First-principles data

With rev-vdW-DF2, we obtain for Mo(N(CH3)2)4 adsorbed on Mo(321) precovered with 3.0 N(CH3)2 per nm² (1.67 nm² surface supercell) a d(Mo–H) in the adsorbate of 2.06 Å and a d(C–H) in the adsorbate of 1.15 Å.